First-principles data

[transition-state theory on HSE06-D3(BJ)//r²SCAN+rVV10] amorphous HfO₂ surface bearing 6.7 OH groups per nm², reaction OH* + OctSH → C8H17S* + H2O (OctSH = 1-octanethiol), at a gas pressure of 10 Pa, in a 2.39 nm² simulation cell (remark: r2SCAN+rVV10 missed its lab check on sticking probabilities; a lower path may exist; one patch of a glass that a learned potential made): activation energy for reaction out of the adsorbed state from the Arrhenius equation at 250 °C = 0.53 eV, log10 of the forward rate constant from the adsorbed state (s⁻¹) at 250 °C = 7.1, log10(k_rev/s⁻¹) at 250 °C = 11.1, log10 of the reaction probability per impingement at T = 250 °C = 0.0